Computed values

orthorhombic cadmium titanium oxide (Cmc2_1), on the lattice of ZnTiO3 / r2SCAN / average nearest-neighbour interatomic distance 1.963 angstrom / ⟨d_NN⟩ (Cd site, 4-fold coordination) 2.203 angstrom
rhombohedral RbZn4P3 (rubidium zinc phosphide) (R-3m), on the lattice of KZn4P3 / PBEsol / average nearest-neighbour interatomic distance 2.466 angstrom / ⟨d_NN⟩ (Rb site, 18-fold coordination) 3.632 angstrom
tetragonal ScZr2Si (scandium zirconium silicide) (I-4m2), on the lattice of ScZr2Al / r2SCAN / average nearest-neighbour interatomic distance 3.046 angstrom / ⟨d_NN⟩ (Si site, 12-fold coordination) 3.104 angstrom
tetragonal ZrAu intermetallic (P4/mmm), on the lattice of TiAu / r2SCAN / average nearest-neighbour interatomic distance 2.864 angstrom / ⟨d_NN⟩ (Zr site, 12-fold coordination) 2.865 angstrom
monoclinic HgAl2PbBr4 (mercury aluminum lead bromide) (C2/m), on the lattice of HgTl2PbBr4 / r2SCAN / average nearest-neighbour interatomic distance 2.676 angstrom / ⟨d_NN⟩ (Al site, 8-fold coordination) 3.276 angstrom
tetragonal YOF (P4/nmm), +4.5% shear strain between [110] and [001] / r2SCAN / average nearest-neighbour interatomic distance 2.296 angstrom / shortest O–neighbor distance in the first coordination shell 2.229 angstrom / d_max from O to its first coordination shell 2.241 angstrom
rhombohedral gallia (R3m), on the lattice of Al2O3 / r2SCAN / average nearest-neighbour interatomic distance 1.863 angstrom / average distance from the Ga site to its first coordination shell 1.903 angstrom
triclinic Ba2TlInBr5Cl (P1), on the lattice of Sr2TlInBr5Cl / r2SCAN / average nearest-neighbour interatomic distance 3.095 angstrom / ⟨d_NN⟩ (Ba site, 6-fold coordination) 3.140 angstrom
rhombohedral Ni3Zn3Si (nickel zinc silicide) (R-3m), on the lattice of Ni3Zn3Ga / r2SCAN / average nearest-neighbour interatomic distance 2.444 angstrom / ⟨d_NN⟩ (Si site, 6-fold coordination) 2.444 angstrom
Zr2TiPt3GeSi2 (Imm2), +0.75% shear strain between [010] and [001] / r2SCAN / average nearest-neighbour interatomic distance 2.566 angstrom / shortest Ti–neighbor distance in the first coordination shell 2.546 angstrom / d_max from Ti to its first coordination shell 2.553 angstrom
3R-molybdenum diselenide, +1.5% uniaxial strain along [11-20], other dimensions held / r²SCAN+D3(BJ) / average nearest-neighbour interatomic distance 2.525 angstrom / shortest Mo–neighbor distance in the first coordination shell 2.525 angstrom / d_max from Mo to its first coordination shell 2.536 angstrom
orthorhombic ZnHg3Se2Te2 (Cmm2), on the lattice of CdHg3Se2Te2 / PBEsol / average nearest-neighbour interatomic distance 2.642 angstrom / ⟨d_NN⟩ (Zn site, 4-fold coordination) 2.602 angstrom
cubic Sr2AuAs (strontium gold arsenide) (Fm-3m), on the lattice of Ba2AuAs / HSE06 / average nearest-neighbour interatomic distance 3.462 angstrom / ⟨d_NN⟩ (Sr site, 8-fold coordination) 3.462 angstrom
NbNi6Si (P-6m2), on the lattice of NbNi6Ga / r2SCAN / average nearest-neighbour interatomic distance 2.498 angstrom / ⟨d_NN⟩ (Si site, 12-fold coordination) 2.534 angstrom
BaGa2O4 (P21), on the lattice of SrGa2O4 / r2SCAN / average nearest-neighbour interatomic distance 1.923 angstrom / average distance from the Ba site to its first coordination shell 2.686 angstrom
tetragonal TaPd intermetallic (P4/nmm), +3% biaxial strain in the (001) plane, other dimensions held / r2SCAN / average nearest-neighbour interatomic distance 2.749 angstrom / shortest Pd–neighbor distance in the first coordination shell 2.749 angstrom / d_max from Pd to its first coordination shell 3.386 angstrom